{"formula": "Sn3TaS2Se6", "sg": "P3m1, No. 156", "xc": "LDA", "calculated band gap [eV]": 0.00}
{"formula": "Pd5Pt2Fe2Mn", "sg": "P4/mmm, No. 123", "case": "lattice fixed to that of MnFe2Pt2Ni5", "xc": "BEEF-vdW", "density of states within about 0.2 eV of the Fermi level [states/eV per atom]": 0.893, "spin polarisation near the Fermi level [%]": -14.58, "largest spin moment on one atom [μB]": 3.309}
{"formula": "Ti4Mn3Ru", "sg": "Pmmm", "case": "-0.8% biaxial strain in the (001) plane", "xc": "r2SCAN", "remark": "doubtful", "density of states within about 0.2 eV of the Fermi level [states/eV per atom]": 0.692, "spin polarisation near the Fermi level [%]": -68.90, "largest spin moment on one atom [μB]": 1.526}
{"formula": "YScTe4", "sg": "C2", "xc": "mBEEF", "remark": "doubtful: it includes the strain energy of another functional's geometry", "energy relative to the C2/c order [meV/atom]": 3.710}